Simulation summary

With DFT (PBE), we obtain for B2 LiMg a VRH Poisson's ratio of 0.229, a polycrystalline P-wave velocity of 6.127 km/s, a polycrystalline transverse sound velocity of 3.630 km/s and a θ_D from the mean sound velocity of 439.4 K.

Calculations on cubic ordered Sn0.5Si0.5O2 (F-43m, #216) with DFT (PBEsol) yield a VRH Poisson's ratio of 0.405, a polycrystalline P-wave velocity of 7.305 km/s, a polycrystalline transverse sound velocity of 2.920 km/s and a θ_D from the mean sound velocity of 349.3 K.

Calculations on CsCl-type LiAg (Pm-3m, #221) with DFT (PBEsol) yield a VRH Poisson's ratio of 0.367.